First-principles data

With DFT-r2SCAN, we obtain for CuPd₂Mg in Fm3̄m a compression modulus of 137 GPa. Calculations on RhCrTe₄ in P2/m with r2SCAN+rVV10 yield a compression modulus of 48 GPa. Calculations on PtZrLa in P4/nmm with DFT-r2SCAN yield a compression modulus of 91 GPa. With r2SCAN+rVV10, we obtain for LiZnPSe4 in I-4 a compression modulus of 30 GPa. With DFT-r2SCAN, we obtain for Ta2VFe3 in P63/mmc a compression modulus of 205 GPa. With DFT-r2SCAN, we obtain for GaSc₂YN in P4/mmm a compression modulus of 109 GPa. With DFT-r2SCAN, we obtain for Sc2NbAlB8 in P6/mmm a compression modulus of 219 GPa. Calculations on InSiTe in R3̄m with r2SCAN+rVV10 yield a compression modulus of 32 GPa. With DFT-r2SCAN, we obtain for PdBa₂Si₃ in Fmmm a compression modulus of 62 GPa. Calculations on BiCo₂Y₅ in I4/mcm with DFT-r2SCAN yield a compression modulus of 56 GPa. With r2SCAN+rVV10, we obtain for Rb₂C₆O₄Br₂·2H₂O in P2₁/c a compression modulus of 22 GPa. With DFT-r2SCAN, we obtain for YScAu2Si2 in P3m1 a compression modulus of 113 GPa. With DFT-r2SCAN, we obtain for Pt₈Y₂As in Amm2 a compression modulus of 167 GPa. With DFT-r2SCAN, we obtain for AlCu₂S₃ in Cc a compression modulus of 86 GPa. With DFT-r2SCAN, we obtain for Zn₃CuY₃ in C2/m a compression modulus of 70 GPa. With DFT-r2SCAN, we obtain for Ca2Ni2Cu in Immm a compression modulus of 69 GPa. Calculations on Al₁₀Mn₂La in Cmcm with DFT-r2SCAN yield a compression modulus of 86 GPa. With r2SCAN+rVV10, we obtain for monoclinic YNa₃Cl₆ in P2₁/c a compression modulus of 25 GPa. Calculations on GaNbMn₂ in Fm3̄m with DFT-r2SCAN yield a compression modulus of 114 GPa. Calculations on Ba₂CaH₆P₄O₁₆ in P2₁/c with DFT-r2SCAN yield a compression modulus of 57 GPa. Calculations on GaSm₃C in Pm3̄m with DFT-r2SCAN yield a compression modulus of 74 GPa. With DFT-r2SCAN, we obtain for Ir₂HfMg in P4/mmm a compression modulus of 186 GPa. Calculations on Y2Mg in P4/mmm with DFT-r2SCAN yield a compression modulus of 42 GPa. With DFT-r2SCAN, we obtain for spinel Mg₂GeO₄ a compression modulus of 177 GPa. Experiment gives it a bulk modulus of 179 GPa (spinel, single crystal, 298 K, adiabatic).